First-principles data

HSE06 predicts that a sheet of MgI2 has a computed lowest direct bandgap of 5.092 eV. LDA predicts that Cu₆PdRhN₂ in #123 (m/n superlattice, m = 2, n = 2) (remark: doubtful) has an electronic density of states near the Fermi level (within about 0.4 eV) of 0.401 states/eV per atom. PBE predicts that SnGeC2 in P63mc has a density ρ of 6.240 g/cm3, an average distance from each atom to its closest neighbor of 2.045 Å, a lattice parameter along the a axis of 3.428 Å, a c lattice constant of 11.26 Å and an average bond length from Ge to its 4 closest atoms of 2.055 Å. HSE06@PBE gives AgAlSeS in #24 (m/n superlattice, m = 1, n = 1) a computed E_g of 2.7 eV. PBE predicts that ordered PdSi₀.₅Ge₀.₅ in #14 (m/n superlattice, m = 2, n = 2) has an average bond length from Ge to its 8 closest atoms of 2.697 Å and an average bond length from Si to its 8 closest atoms of 2.602 Å. PBE gives SnTiSe₄ in #82 a density ρ of 4.171 g/cm3, an average distance from each atom to its closest neighbor of 2.442 Å, a lattice parameter along the a axis of 6.019 Å, a c lattice constant of 10.60 Å and an average bond length from Ti to its 4 closest atoms of 2.414 Å. HSE06@PBE predicts that a 2D sheet of Hf₂N₂IBr (2L, parallel, top-layer I over bottom-layer Hf) has a computed lowest direct bandgap of 2.806 eV. r2SCAN gives W2Re in Fmmm an E_f of 0.1 eV per atom. PBEsol predicts that Hf₃ZrSi₂N₂ in #6 has an average bond length from Si to its 6 closest atoms of 2.665 Å. rSCAN gives Hf₃Ta₃Ti₂ in #51 (m/n superlattice, m = 2, n = 2) (remark: doubtful: it includes the strain energy of another functional's geometry) an E_f of 0.1 eV per atom. LDA predicts that a 2D sheet of TiSe₂ (bilayer, parallel stacking, Se above subsurface Se) has a work function φ of 5.6 eV. MS2 gives a 2D sheet of MoTe₂ (180°-twisted bilayer, Te-on-Mo stacking) an ionisation energy of 5.0 eV. EAM (force field) predicts that Fe₃Ni in #123 has a mean atomic volume of 12 Å3/atom. LDA gives a 2D sheet of SnSeTe (remark: doubtful: it includes the strain energy of another functional's geometry) an E_f of -0.1 eV per atom. MACE-MPA-0+D3(BJ) (machine-learned potential) gives a 2D sheet of ordered GaSe₀.₅S₀.₅ an E_f of -0.6 eV per atom. PBE gives a 2D sheet of GaS (bilayer, 180° twist, S above a hollow site) a computed E_g of 2.1 eV. r2SCAN+D3(BJ) gives a 2D sheet of ScSbTe₃ (2L, parallel, top-layer Te over bottom-layer Sb) (remark: doubtful) an electron affinity (EA) of 3.4 eV. PBE+D3(BJ) predicts that a sheet of VSSe (two layers, parallel, Se over S) (remark: doubtful) has a binding energy per unit area between the two layers of 0.441 J/m^2. LDA gives Pb₂Sn₂SeSTe₂ in #123 (m/n superlattice, m = 2, n = 2) an E_f of -0.3 eV per atom. LDA gives a 2D sheet of PbBi₂Te₄ (2L, parallel, top-layer Te over bottom-layer Bi) an electron affinity (EA) of 4.7 eV. PBE predicts that Mn6ZnHgCN in P4mm (1 + 1 superlattice) has an E_f of -0.1 eV per atom. LDA predicts that a 2D sheet of CoTe₂ (180°-twisted bilayer, Te-on-Te stacking) has a computed E_g of 0.0 eV. r2SCAN gives CsSnIClBr in #47 (m/n superlattice, m = 3, n = 3) an E_f of -1.4 eV per atom. PBEsol predicts that MgCdZn₂O₄ in #6 (m/n superlattice, m = 2, n = 2) has a conduction-band effective mass of 0.16 m_0.